DFT results

We ran r2SCAN+rVV10 on the reaction Ru(tmm)(CO)3 → C7H5O3Ru* + H* (by C-H scission; Ru(tmm)(CO)3 = tricarbonyl(trimethylenemethane)ruthenium) at a full inhibitor layer of (dimethylamino)dimethyl(octyl)silane (bound by SiMe2(nOct)(NMe2) → SiC12H28N* + ½ H2; 1.9 per nm²) on clean Ru(0001) (supercell area of 1.57 nm²) (remark: an unconfirmed saddle) and found that its reacting C-H distance at the transition state is 1.56 angstrom, its reacting H-Ru distance at the transition state is 1.70 angstrom and its reacting C-Ru distance at the transition state is 2.06 angstrom.